Li2MnO2F (Cc) (under biaxial strain of +1% in the (001) plane) was studied in DFT-r2SCAN, where its maximum local spin moment equals 3.342 μB.